Simulation summary

HSE06 predicts that Rb4MgF6 (R-3c) has a calculated band gap of 7.72 eV.
HSE06 predicts that CaLaAgS3 (Cmcm) has a calculated band gap of 2.63 eV.
r²SCAN predicts that RaPu(PO4)2 (C2/c) has a calculated band gap of 1.64 eV.
r²SCAN predicts that NiPd6Ga2 (Fmmm) has a calculated band gap of 0.00 eV.